crystal	functional	remark	log10 of the high-pressure-limit unimolecular rate constant k∞ in s⁻¹ at 200 °C	log10 of the high-pressure-limit unimolecular rate constant k∞ in s⁻¹ at 300 °C	log10 of the high-pressure-limit unimolecular rate constant k∞ in s⁻¹ at 400 °C
the gas-phase reaction Sn(NMe2)2 → SnH(NMe2) + MeN=CH2	transition-state theory on ωB97M-V//PBE0-D3(BJ)	not checked against measurements	-2.3	0.5	2.4
gas-phase reaction GeH3(OH) → GeH2 + H2O	transition-state theory on ωB97M-V//PBE0-D3(BJ)	not checked against measurements	-13.5	-8.8	-5.5
gas-phase reaction Zn(nPr)Cl → ZnHCl + propene	transition-state theory on r²SCAN-D4//PBE0-D3(BJ)	not checked against measurements	-8.5	-4.7	-2.1
gas-phase reaction BH2(OtBu) → BH + tBuOH	transition-state theory on CCSD(T)//PBE0-D3(BJ)	not checked against measurements; the saddle lies below the separated products	-35.5	-26.8	-20.7
the gas-phase reaction V(OEt)4 → V(OH)(OEt)3 + C2H4	transition-state theory on ωB97M-V//PBE0-D3(BJ)	not checked against measurements	-15.4	-10.3	-6.7
gas-phase reaction Sn(vinyl)4 → SnH(vinyl)3 + C2H2	transition-state theory on ωB97M-V//PBE0-D3(BJ)	not checked against measurements	-23.9	-17.3	-12.7
gas-phase reaction Mo(NEtMe)6 → Mo(NHMe)(NEtMe)5 + C2H4	transition-state theory on r²SCAN-D4//PBE0-D3(BJ)	not checked against measurements; the program warned about an electronic state	-13.6	-8.8	-5.4
gas-phase reaction GaMe2(NiPr2) → GaMe2(NHiPr) + propene	transition-state theory on r²SCAN-D4//PBE0-D3(BJ)	not checked against measurements	-15.7	-10.6	-7.0